Simulation summary

crystal, space group, case, method, remark, isotropic ¹⁷O hyperfine coupling a [MHz], axial ¹⁷O hyperfine coupling b (A∥ = a + 2b) [MHz]
monoclinic O₂Zr, "P2₁/c, no. 14", "vacancy on the oxygen sublattice complexed with scandium at the zirconium position (V_{O}–Sc_{Zr}), charge +2, spin 1/2, on the O site with 3 Zr at a mean 2.09 Å, about C1 symmetry, nucleus: O with 1 Sc at 2.17 Å and 2 Zr at 2.22 to 2.36 Å, with the most spin", r²SCAN on HSE06 geometries, in a test radical the isotropic part was over 25% off the all-electron value, -83.2, -106